First-principles data

| Crystal | Symmetry | System | Functional | Remark | Result |
|---|---|---|---|---|---|
| ZnAlPO | Pca2₁, no. 29 | - | PBEsol | - | direction-averaged hole mass mh (harmonic mean) 0.794 m0; GH 39.10 GPa; isotropic Young's modulus in the Voigt–Reuss–Hill (VRH) scheme 103.3 GPa; Poisson's ratio νH in the Hill approximation 0.321; longitudinal sound velocity vl (polycrystalline) 6.279 km/s |
| Li2BaTiO4 | I-42m | +0.75% uniaxial strain along [001] | HSE06 | - | computed electronic band gap 6.05 eV |
| BaAuPb3 | I4mm | on the lattice of BaAuIn3 | LDA | - | computed electronic band gap 0.00 eV |
| Sb₃AsO₄F₄ | P1, no. 1 | - | rev-vdW-DF2 | doubtful: it includes the strain energy of another functional's geometry | formation energy from the elements -1.83 eV/atom |
| CuHg₂AlS₄ | I4̄2m, no. 121 | - | SOGGA11-X | - | volume 22.7 A^3/atom |
| Sc₂Pt₄ZnCd | Cmmm, no. 65 | - | HSE06 | - | computed electronic band gap 0.00 eV |
| Ti₂Au₃ | C2/m, no. 12 | - | PBEsol | - | formation energy from the elements -0.38 eV/atom |
| Mg₂HgZn₅Se₈ | P3m1, no. 156 | under uniaxial strain of +1.5% in the [112̄0] direction | HSE06 | - | wavenumber of the lowest-lying optical phonon at the Brillouin zone centre (negative if imaginary) 18.73 1/cm |
| chlorogermane | Cmc2₁, no. 36 | pressure: 4.5 GPa | HSE06+D3 | - | cell length a 6.463 Å; b lattice parameter 5.101 Å; c-axis length 7.706 Å; mass density 2.905 g/cm³; average nearest-neighbour interatomic distance 1.645 Å; minimum first-shell coordination distance d_min of H 1.503 Å |
| TaVPt6 | Cmmm | - | r2SCAN+D3(BJ) | - | volume 15.0 A^3/atom |
| CdZnHg2Se3Te | Cm | - | r2SCANh | - | mixing enthalpy with respect to Cm CdZn₃Se₃Te and Cm CdHg₃Se₃Te 7.922 meV per atom |
| YAg₅As | P4/mmm, no. 123 | - | LDA | - | density of states N(E) averaged over approximately EF ± 0.2 eV 0.456 states/eV per atom |
| Al2PSb | R3m | +2.25% uniaxial strain along [0001] | MACE-MPA-0 (machine-learned potential) | - | volume 25.0 A^3/atom |
| Cu2CdGeS4 | I-42m | - | PET-MAD-S 1.6 (machine-learned potential) | - | bulk modulus B 71 GPa |
| Sc₄Se₃Te₃ | Cm, no. 8 | - | rVV10 | - | direction-averaged hole mass mh (harmonic mean) 0.320 m0 |
| Ca₂PdH₄ | I4/mmm, no. 139 | - | PBEsol | - | computed electronic band gap 0.38 eV |